r2SCAN ΔSCF on r2SCAN+rVV10 geometries run on bare hexagonal La2O3(0001), surface O atom (bonded to O and 4 La; 2.2 Å below the adsorbate-free surface's top heavy atom) beside reacted ClF3 (split into ClF (on La) and 2 × F (on La)), coverage 0.83 per nm² (remark: its lab check passed, but had no case like this; the substrate's O line converged slowly; other products may be lower; a little less sure, as it converged slowly) finished: O 1s binding energy shift relative to the substrate peak = 3.03 eV, final-state (screening) contribution to the O 1s binding energy shift from the substrate line = 0.38 eV